Calculated properties

Formula  Symmetry  Method  ε1 at 633 nm  Imaginary part of the dielectric function at 633 nm
tetragonal BaAg2Al2  #139  r²SCAN  -13  18
HfTi4Ru  C2/m  r²SCAN  6.0  27
Ti4Mn3Ga  Pmmm  r²SCAN  2.0  16
orthorhombic Pt3Cu4Zn  #71  r²SCAN  -12  24
Mg2Ir3PtSn4  P-4m2  r²SCAN  -0.88  23
orthorhombic Sr2Pd3Bi3  #71  r²SCAN+rVV10  0.25  12
Y4InGe3  Pmm2  r²SCAN  8.6  13
tetragonal Rh3CuZn4  #139  r²SCAN  -4.9  19
tetragonal MgRu2Ge2  #127  r²SCAN  2.2  13
cubic Y3Ni6Ga2  #229  r²SCAN  -14  25
Gd2AgHg  Fm-3m  r²SCAN  0.11  13
tetragonal NbPd9Sb2  #123  r²SCAN  -1.2  31
Hf8In2C3N3  P-3m1  r²SCAN  0.59  23
Pt5AlSb  P4/mmm  r²SCAN  -4.6  38
orthorhombic GdPdSn  #62  r²SCAN  0.55  14
trigonal YMgPt2Ge2  #164  r²SCAN  -2.7  10